Simulation summary

r2SCAN+rVV10 run on ordered InI0.25Br0.75 (space group No. 65) finished: me* = 0.30 m_e
r2SCAN+U run on GdBiCr2O8 (space group Imm2) finished: me* = 2.90 m_e
r2SCAN+rVV10 run on GaS (space group R3m) finished: me* = 0.48 m_e
r2SCAN+U+rVV10 run on Rb3Hg2MnCl9 (space group No. 164) finished: me* = 0.24 m_e
r2SCAN+rVV10 run on KNaHfCl6 (space group No. 163) finished: me* = 13.00 m_e
DFT-r2SCAN run on zinc-blende BeSe (space group F-43m) finished: me* = 0.36 m_e
r2SCAN+rVV10 run on BeSn2F6 (space group No. 15) finished: me* = 1.20 m_e
DFT-r2SCAN run on lithium sulfate (space group No. 63) finished: me* = 0.66 m_e
r2SCAN+rVV10 run on Pd3V2S8 (space group No. 164) finished: me* = 1.00 m_e
DFT-r2SCAN run on CaSnN2 (space group No. 166) finished: me* = 0.21 m_e
DFT-r2SCAN run on GdAgSeS (space group No. 4) finished: me* = 0.45 m_e
r2SCAN+U run on La3MnO6 (space group No. 36) finished: me* = 16.00 m_e
r2SCAN+U run on Ni2ScAsO6 (space group No. 146) finished: me* = 1.80 m_e
r2SCAN+rVV10 run on K4H2S (space group No. 141) finished: me* = 2.00 m_e
r2SCAN+rVV10 run on Tl3TcBr7 (space group No. 8) finished: me* = 6.00 m_e
r2SCAN+rVV10 run on Ba4SiP4 (space group No. 218) finished: me* = 2.10 m_e